Q: What does DFT-PBEsol give for YRhH6 [R-3m]?
A: The hole effective mass (harmonic mean over directions) is 0.222 mₑ, the Voigt–Reuss–Hill shear modulus is 50.98 GPa, the Young's modulus (Voigt–Reuss–Hill average) is 127.2 GPa, the stiffness matrix element C11 is 172.8 GPa and the stiffness matrix element C12 is 47.06 GPa.